{"formula": "reaction acac* → CH3C(CH)O* + CH3CO* on Mo(110)", "case": "acac: acetylacetonate", "xc": "rev-vdW-DF2", "C···C distance in the TS, breaking bond [angstrom]": 1.96, "TS imaginary mode frequency with a frozen slab (absolute value) [1/cm]": 292, "q_ads(TS), net Bader charge [e]": -1.72, "ZPE(TS) − ZPE(reactant state) [eV]": -0.05}